Calculated properties

We ran HSE on Sn on Ga's site next to interstitial F in InGaZnO4 [P2/m] (Ga and Zn ordered in rows, charge +1, spin 1/2, about Cs symmetry, nucleus: O with 2 Ga at 1.81 to 2.01 Å, with the most spin) and found that its oxygen-17 hyperfine interaction tensor eigenvalue closest to zero is 52.2 MHz, its intermediate-magnitude principal value of the ¹⁷O hyperfine tensor is 52.4 MHz, its largest-magnitude principal value of the ¹⁷O hyperfine tensor is -211 MHz and its core-polarization contribution to the ¹⁷O isotropic hyperfine coupling constant is 76.3 MHz.

We ran HSE on Mg on Si's site next to interstitial H in α-quartz SiO2 [P3221] (net spin 0 μB at charge +1 and 1 μB at charge 0, in a metastable form at charge 0) (remark: it has rearranged away from the named sites) and found that its E(+/0) - E_VBM is 1.75 eV and its E_CBM - E(+/0) is 6.07 eV.